Calculated properties

At the LC-ωPBE-D3(BJ)/SMD//B3LYP-D4 level, the aqueous cleavage of the Si-N bond of Si(OH)3-NHSi(NH2)3 (a cluster model of silicon nitride) by HF (3 further explicit waters, etchant at 1 mol/L, associative path) (remark: this method missed its lab check; ωB97M-V's Si-N barriers are far below those from measured etch rates) shows a maximum Gibbs energy rise from the reactants or any minimum to a later transition state at 25 °C of 52.9 kJ mol⁻¹ and a log10(k_Eyring/s⁻¹) per bond at 25 °C with 1 mol/L etchant of 3.5. At the r2SCAN+rVV10 level, a single Ta atom adsorbed on clean ZrN(100) (remark: this method missed its lab check on barriers; a lower route may have been missed; the program warned about an electronic state) shows a lowest hopping diffusion barrier of 1.404 eV.